r2SCAN predicts that an O atom (bonded to 2 Ga and 2 Zn; 2.82 Å from the defect) at an O vacancy with one H 2.8 Å away (charge -1; as H on metal; the missing O was bonded to 1 Ga and 2 Zn; the metals nearest to the vacant site are Zn at 1.5 Å, Ga at 1.6 Å, Zn at 1.9 Å, Zn at 3.2 Å and Zn at 3.5 Å) in amorphous gallium-zinc oxide (1:5 Ga:Zn) (remark: such values missed their lab check; a learned potential made the glass; metals trap two of the electrons, and in HSE06 such forms are almost never as stable as charge +1) has an oxygen-17 quadrupolar coupling C_Q of 3.80 MHz and an asymmetry parameter of the nuclear quadrupole interaction of 0.75.
PW6B95-D3(BJ)//ωB97X-D3(BJ) predicts that the gas-phase insertion RhCl3 + GeH2 → Rh(GeH2Cl)Cl2 (remark: the same calculation in ωB97M-V missed its lab check on activation energies; a ground state's spin is unsure) has a H(TS) − ΣH(isolated starting reactants) at 298 K for step 2 of 2 on the singlet path of -313.1 kJ mol⁻¹.
r2SCAN-D4//ωB97X-D3(BJ) gives the gas-phase dissociative ionization e⁻ + BMe(NMe2)2 → BMe(NMe2) + NMe2⁺ (rearranged) + 2 e⁻ (remark: not checked against measurements) a thermodynamic energy threshold E_thr at 0 K of 10.23 eV.
r2SCAN+rVV10 gives single N atom on free-standing graphene, divacancy with 4 rim C → O substitutions (landing-site geometry) a vertical distance from the central plane of the sheet of 1.43 Å, an atoms-in-molecules (Bader) charge of the nitrogen atom of -0.96 e, a magnetic moment in the PAW sphere of N of 0.00 μ_B, a minimum interatomic distance d_min between guest nitrogen and the sheet's carbon of 1.39 Å, a largest sheet-atom displacement of 0.54 Å and a magnetic moment from the integrated net spin density of 0.00 μ_B.
optB88-vdW//rev-vdW-DF2 predicts that the reaction Ni(iPr-amd)2* → Ni(CH3CH(CH3)NC(CH3)NC(CH3)CH3)(iPr-amd)* + H* on Al/Ni-terminated NiAl(110) precovered with 2.4 CH3 per nm² (1.64 nm² cell, iPr-amd: N,N'-diisopropylacetamidinate) (remark: the same calculation in rev-vdW-DF2 missed its lab check on clean surfaces' barriers; the barrier may be far too high, as the path may not begin at the reactant's lowest pose; the surface itself rearranges) has a forward activation barrier from the adsorbed reactant of 1.29 eV.
r2SCAN on r2SCAN+rVV10 geometries gives the adsorbed product of the step O-Hf(C5H5)(NMe2)2* + H2O → O-Hf(C5H5)(NMe2)(OH)* + HNMe2 (earlier: HfCp(NMe2)3 binds at O-H and loses NMe2 as HNMe2) on surface-hydroxylated m-ZrO2(001) (7.5 OH_br/nm²) (0.93 nm⁻² coverage) (remark: the product may have lower forms) an adsorption-induced vacuum level shift ΔE_vac (relative to the surface without adsorbate) of -0.38 eV.
r2SCAN ΔSCF predicts that the nearest metal to an H on metal at interstitial H (charge -1) in amorphous InGaZnO4 (cooled at 3 K/ps) (remark: not checked against measurements; a learned potential made the glass; without the cell's charged background, about 0.2 eV higher per unit of positive charge; most sites include a lasting rearrangement of the glass; most sites probably have a lower form) has a mean In 3d core-level binding-energy shift over 8 In sites (relative to the In mean in the defect-free film) of -0.12 eV, an In 3d BE shift vs. the defect-free film's In mean (lowest of 8 In sites) of -0.35 eV, a shift in In 3d core-electron binding energy (ΔCEBE) from the In average of the film without defects, maximum of 8 indium sites of 0.55 eV, an In 3d core-level shift (CLS) from the mean In 3d binding energy of the defect-free film, averaged over the 3 sites with 4 O and 1 H nearest neighbours of -0.21 eV and an In 3d core-level shift (CLS) from the mean In 3d binding energy of the defect-free film, averaged over the 4 sites with 5 O and 1 H nearest neighbours of -0.22 eV.
r2SCAN predicts that a Ga atom (bonded to 4 O and 1 H; to 5 O without the defect; 1.78 Å from the defect) at an O vacancy holding one H (charge +1; as H on metal; the missing O was bonded to 3 Ga; nearest metals Ga at 1.8 Å, Ga at 1.8 Å, Ga at 2.0 Å, Zn at 2.9 Å and Ga at 3.0 Å) in amorphous gallium-zinc oxide (5:1 Ga:Zn) (remark: such values missed their lab check; a learned potential made the glass) has a C_Q(⁷¹Ga) of 24.3 MHz and an asymmetry parameter of the nuclear quadrupole interaction of 0.73.